DFT results

Ru(0001), with a quarter layer of O in hcp hollows (2×2), surface Ru atom (bonded to H, O and 9 Ru, and to N of the adsorbate; 0.9 Å below the adsorbate-free surface's top heavy atom) beside the adsorbed product of the step NH3 → NH2* + H* (NH3 dissociates at a bond to H), coverage 0.99 per nm² / r²SCAN ΔSCF on r²SCAN+rVV10 geometries (remark: the product may have lower forms) / Ru 3d5/2 core-level binding energy relative to E_F (calibrated against one experimental peak) 280.23 eV / binding energy offset of the ruthenium 3d5/2 photoemission peak from the substrate's own peak 0.23 eV / initial-state term of ΔE_B(Ru 3d5/2) relative to the substrate line 0.27 eV / Ru 3d5/2 XPS shift due to final-state effects, measured from the substrate's own peak -0.04 eV